| Formula | Space group | Functional | Bulk modulus K [GPa] |
|---|---|---|---|
| Cu2Te2O5Br2 | P-4 | DFT (r2SCAN) | 32 |
| C4H6CdO2S4 | C2/c | r2SCAN+rVV10 | 18 |
| CrAu3 intermetallic | I4/mmm | DFT (r2SCAN) | 142 |
| Ca3LaSi8 | P-4m2 | DFT (r2SCAN) | 70 |
| Au7Al5 intermetallic | C2/m | DFT (r2SCAN) | 100 |
| strontium lanthanum vanadium oxide Sr3LaV4O12 | I4/m | r2SCAN+U | 187 |
| BaPd2Au3 | P6/mmm | DFT (r2SCAN) | 106 |
| manganese nickel antimonide Mn2Ni9Sb | P4/mmm | DFT (r2SCAN) | 184 |
| lutetium manganese silicide LuMnSi | Pnma | DFT (r2SCAN) | 92 |
| MnPtIrO6 | P-31c | r2SCAN+U | 106 |
| vanadium gold germanide V6AuGe | Pm-3 | DFT (r2SCAN) | 147 |
| Y2Sc3Ru2 intermetallic | C2/m | DFT (r2SCAN) | 74 |